{"compound": "gas-phase reaction SiH3N(CH3)2 → SiHN(CH3)2 + H2", "method": "r²SCAN-D4//PBE0-D3(BJ)", "remark": "not checked against measurements", "ΔH_298K of reaction [kJ/mol]": 155.9}
{"compound": "gas-phase conversion of TaCl₅ to Ta(SiHCl₂)Cl₄ via silylation by SiH₂Cl₂ with release of HCl", "method": "PBE0-D3(BJ)//ωB97X-D3(BJ)", "remark": "not checked against measurements", "298 K reaction enthalpy [kJ/mol]": 107.8}
{"compound": "gas-phase reaction W(C6H6)2 → W(C6H6) + C6H6", "method": "CCSD(T)//PBE0-D3(BJ)", "remark": "not checked against measurements; a ground state's spin is unsure", "ΔH_298K of reaction [kJ/mol]": 402.1}
{"compound": "gas-phase reaction HfI4 + Si(NH2)3 → HfI3 + SiI(NH2)3", "system": "second reactant: a molecular model of a K centre, which is a threefold Si with an unpaired electron; surface modeled: silicon nitride", "method": "r²SCAN-D4//ωB97X-D3(BJ)", "remark": "not checked against measurements; the pair has a much lower bound form, so the molecule may stay on the site instead; strong spin-orbit coupling is left out", "298 K reaction enthalpy [kJ/mol]": 14.1}
{"compound": "the gas-phase reaction Mo(OMe)6 + H2O → Mo(OH)(OMe)5 + MeOH", "method": "ωB97M(2)//PBE0-D3(BJ)", "remark": "not checked against measurements", "ΔH_298K for the reaction [kJ/mol]": 17.8}
{"compound": "the gas-phase reaction SiH3(CH2tBu) → SiH2 + neopentane", "method": "ωB97M(2)//PBE0-D3(BJ)", "ΔH_298K for the reaction [kJ/mol]": 217.2}
{"compound": "gas-phase reaction Fe(dmap)3 + H2O → Fe(OH)(dmap)2 + Hdmap", "system": "dmap: 1-dimethylamino-2-propoxo", "method": "r²SCAN-D4//PBE0-D3(BJ)", "remark": "not checked against measurements", "ΔH_298K for the reaction [kJ/mol]": 9.9}
{"compound": "SiH₂Cl₂ + HCOOH → SiH₂ClOCHO + HCl (gas-phase protonolysis)", "method": "CCSD(T)//ωB97X-D3(BJ)", "298 K reaction enthalpy [kJ/mol]": 1.0}
{"compound": "the gas-phase reaction AlH2(hfac) → AlH2 + hfac", "system": "hfac: hexafluoroacetylacetonate", "method": "CCSD(T)//PBE0-D3(BJ)", "remark": "not checked against measurements", "ΔH_298K of reaction [kJ/mol]": 572.9}
{"compound": "gas-phase reaction InH2Cl → InH + HCl", "method": "r²SCAN-D4//PBE0-D3(BJ)", "remark": "not checked against measurements", "ΔH_298K for the reaction [kJ/mol]": 139.2}
{"compound": "H + ScCl₃ → HCl + ScCl₂ (abstraction, gas phase)", "method": "CCSD(T)//ωB97X-D3(BJ)", "remark": "the same calculation in ωB97M-V missed its lab check on transition metals' reaction enthalpies", "298 K reaction enthalpy [kJ/mol]": 85.3}
{"compound": "gas-phase reaction Al(C2H5)2(CH3O) → AlH(C2H5)2 + HCHO", "method": "PBE0-D3(BJ)", "remark": "not checked against measurements", "ΔH_298K of reaction [kJ/mol]": 230.9, "reaction entropy at 298 K and 1 bar [J/(mol K)]": 152}
{"compound": "gas-phase reaction SiMe3Cl + NH3 → SiMe2Cl(NH2) + CH4", "method": "CCSD(T)//PBE0-D3(BJ)", "ΔH_298K for the reaction [kJ/mol]": -63.4}
{"compound": "gas-phase reaction NHNH → H2 + N2", "method": "ωB97M(2)//PBE0-D3(BJ)", "remark": "not checked against measurements", "ΔH_298K of reaction [kJ/mol]": -203.5}
{"compound": "the gas-phase protolysis CuCl + CH3CH(CH3)OH → Cu(CH3CH(CH3)O) + HCl", "method": "ωB97M-V//ωB97X-D3(BJ)", "remark": "this method missed its lab check on transition metals' reaction enthalpies", "298 K reaction enthalpy [kJ/mol]": 121.9, "reaction Gibbs energy Δ_rG at 100 °C and 1 bar [kJ/mol]": 127.8, "reaction Gibbs energy Δ_rG at 200 °C and 1 bar [kJ/mol]": 129.8, "reaction Gibbs energy Δ_rG at 300 °C and 1 bar [kJ/mol]": 131.7, "reaction Gibbs energy Δ_rG at 400 °C and 1 bar [kJ/mol]": 133.6}
{"compound": "homogeneous gas-phase addition reaction Rh(acac)(1,5-COD) + Si₂H₆ → Rh(SiH₃)₂(acac)(1,5-COD)", "system": "acac: acetylacetonate, cod: 1,5-cyclooctadiene", "method": "r²SCAN-D4//ωB97X-D3(BJ)", "remark": "the same calculation in ωB97M-V missed its lab check on transition metals' reaction enthalpies", "298 K reaction enthalpy [kJ/mol]": -34.5}
{"compound": "gas-phase reaction AlFI2 → AlFI + I", "method": "rev-vdW-DF2//PBE0-D3(BJ)", "remark": "not checked against measurements", "ΔH_298K of reaction [kJ/mol]": 306.0}
{"compound": "gas-phase reaction Al(acac)(CH3)2 → Al(CH3)2 + acac", "system": "acac: acetylacetonate", "method": "CCSD(T)//PBE0-D3(BJ)", "remark": "not checked against measurements", "ΔH_298K of reaction [kJ/mol]": 575.3}
{"compound": "the gas-phase reaction Sc(OMe)3 + NH3 → Sc(NH2)(OMe)2 + MeOH", "method": "CCSD(T)//PBE0-D3(BJ)", "remark": "not checked against measurements", "ΔH_298K for the reaction [kJ/mol]": 75.1}
{"compound": "the gas-phase reaction AlH2Cp → AlHCp + H", "method": "ωB97M-V//PBE0-D3(BJ)", "remark": "not checked against measurements", "ΔH_298K of reaction [kJ/mol]": 337.8}
{"compound": "bimolecular gas-phase exchange reaction SiH₃N(CH₃)₂ + Zn(C₂H₅)₂ → SiH₂(CH₂CH₃)(N(CH₃)₂) + ZnH(C₂H₅)", "method": "r²SCAN-D4//ωB97X-D3(BJ)", "remark": "not checked against measurements", "298 K reaction enthalpy [kJ/mol]": -29.7}
{"compound": "gas-phase abstraction Pt(MeCp)(CH3)3 + NH2 → Pt(MeCp)(CH2)(CH3)2 + NH3", "method": "PBE0-D3(BJ)//ωB97X-D3(BJ)", "remark": "the same calculation in ωB97M-V missed its lab check on transition metals' reaction enthalpies", "298 K reaction enthalpy [kJ/mol]": -32.7}
{"compound": "the gas-phase silylation TaBr5 + SiHCl3 → Ta(SiCl3)Br4 + HBr", "method": "ωB97M-V//ωB97X-D3(BJ)", "remark": "not checked against measurements", "298 K reaction enthalpy [kJ/mol]": 108.8, "reaction Gibbs energy Δ_rG at 100 °C and 1 bar [kJ/mol]": 116.4, "reaction Gibbs energy Δ_rG at 200 °C and 1 bar [kJ/mol]": 119.0, "reaction Gibbs energy Δ_rG at 300 °C and 1 bar [kJ/mol]": 121.6, "reaction Gibbs energy Δ_rG at 400 °C and 1 bar [kJ/mol]": 124.2}
{"compound": "gas-phase reaction Ga(OEt)3 → GaH(OEt)2 + MeCHO", "method": "r²SCAN-D4//PBE0-D3(BJ)", "remark": "not checked against measurements", "ΔH_298K for the reaction [kJ/mol]": 103.4}
{"compound": "gas-phase reaction tmeda → CH3N(CH3)CH2CH2 + N(CH3)2", "system": "tmeda: tetramethylethylenediamine", "method": "ωB97M-V//PBE0-D3(BJ)", "remark": "not checked against measurements", "ΔH_298K of reaction [kJ/mol]": 322.9}
{"compound": "gas-phase reaction RhCp(C2H4)2 + H2 → RhH(C2H4)2 + CpH", "method": "r²SCAN-D4//PBE0-D3(BJ)", "remark": "not checked against measurements", "ΔH_298K for the reaction [kJ/mol]": 166.7}
{"compound": "gas-phase conversion of MoO₂Br₂ to MoO₂(SiHCl₂)Br via silylation by SiH₂Cl₂ with release of HBr", "method": "CCSD(T)//ωB97X-D3(BJ)", "remark": "not checked against measurements; a species has a lower, rearranged form", "298 K reaction enthalpy [kJ/mol]": 121.2}
{"compound": "gas-phase reaction Al(iPr-amd)Cl2 → Al(CH3)Cl2 + CH3CH(CH3)NCNCH(CH3)CH3", "system": "iPr-amd: N,N'-diisopropylacetamidinate", "method": "ωB97M-V//PBE0-D3(BJ) in PySCF", "remark": "not checked against measurements", "ΔH_298K of reaction [kJ/mol]": 287.4}
{"compound": "gas-phase oxidative addition Rh(hfac)(CO) + NH3 → RhH(hfac)(NH2)(CO)", "system": "hfac: hexafluoroacetylacetonate", "method": "r²SCAN-D4//ωB97X-D3(BJ)", "remark": "the same calculation in ωB97M-V missed its lab check on transition metals' reaction enthalpies", "298 K reaction enthalpy [kJ/mol]": -70.7}
{"compound": "the gas-phase oxidative addition Ir(acac)(CO)2 + CH4 → IrH(acac)(CH3)(CO)2", "system": "acac: acetylacetonate", "method": "PW6B95-D3(BJ)//ωB97X-D3(BJ)", "remark": "the same calculation in ωB97M-V missed its lab check on transition metals' reaction enthalpies; a species has a lower, rearranged form", "298 K reaction enthalpy [kJ/mol]": 71.2}
{"compound": "gas-phase reaction ZnCl(OiPr) → ZnCl(OH) + propene", "method": "ωB97M(2)//PBE0-D3(BJ)", "remark": "not checked against measurements", "ΔH_298K for the reaction [kJ/mol]": 60.6}
{"compound": "the gas-phase reaction HfCp2Cl2 + HF → HfCpFCl2 + CpH", "method": "PBE0-D3(BJ)", "remark": "not checked against measurements", "ΔH_298K for the reaction [kJ/mol]": -28.5, "reaction entropy at 298 K and 1 bar [J/(mol K)]": 53}